Computed values

TiAg5 (space group P4/mmm) was studied in PET-OMat-S (machine-learned potential), where its formation energy per atom equals 0.01 eV atom⁻¹.
Within TM, Zr2PdN (space group R-3m) is found to have a formation energy per atom of -1.10 eV atom⁻¹.
Within AM05, W2CoIr3 (space group R-3m) (remark: not the ground state) is found to have a formation energy per atom of 0.15 eV atom⁻¹.
Within OFR2, HfCr2N (space group P4/nmm) is found to have a formation energy per atom of -0.87 eV atom⁻¹.
In2GaAlSb2As2 (space group P1) was studied in PET-OMat-S+D3(BJ) (machine-learned potential), where its formation energy per atom equals -0.14 eV atom⁻¹.
Within PET-MAD-S 1.6 (machine-learned potential), Hg2MgSSe2 (space group P3m1) is found to have a formation energy per atom of -0.67 eV atom⁻¹.
RbMg4Sb3 (space group R-3m) was studied in GGA-PBEsol, where its formation energy per atom equals -0.45 eV atom⁻¹.
Within GGA-PBEsol, TaTiW (space group Imma) is found to have a formation energy per atom of -0.01 eV atom⁻¹.
Within PET-MAD-S 1.6+D3(BJ) (machine-learned potential), KScS2 (space group P-3m1) is found to have a formation energy per atom of -2.12 eV atom⁻¹.
Within LDA, Sr2PdPtAs2 (space group Pc) (remark: doubtful: it includes the strain energy of another functional's geometry) is found to have a formation energy per atom of -1.00 eV atom⁻¹.
ScAgZn2 (space group F-43m) was studied in MS-B86bl, where its formation energy per atom equals -0.29 eV atom⁻¹.
Within rVV10, Sn3S2Se4 (space group P-3m1) is found to have a formation energy per atom of -0.35 eV atom⁻¹.